| Crystal | Space group | Theory | Volume [Å^3/atom] |
|---|---|---|---|
| Ca$_{6}$Ge$_{2}$NS | P2$_{1}$/c, monoclinic | r²SCAN+rVV10 | 24.7 |
| TlRbS | Pnma, orthorhombic | r²SCAN+rVV10 | 32.2 |
| Sn3SbTe2 | I4mm | r²SCAN+rVV10 | 30.6 |
| Mg$_{6}$La$_{2}$Ca | P6/mmm, hexagonal | r2SCAN meta-GGA | 28.7 |
| tetragonal Rh₂CeGe₂ | I4/mmm | r2SCAN meta-GGA | 18.2 |
| MgNi6Ga6 | Immm | r2SCAN meta-GGA | 13.0 |
| β-diniobium nitride | - | r2SCAN meta-GGA | 13.5 |
| Ga$_{2}$Ni$_{3}$Sr | P6/mmm, hexagonal | r2SCAN meta-GGA | 15.6 |
| CaMg14TiO16 | Pmmm | r²SCAN+U | 9.8 |
| ZnMgSr | P2$_{1}$/c, monoclinic | r2SCAN meta-GGA | 28.0 |
| C10H11BrO3 | Cc | r²SCAN+rVV10 | 9.3 |
| Zn$_{5}$Pt$_{6}$Co | Immm, orthorhombic | r2SCAN meta-GGA | 14.1 |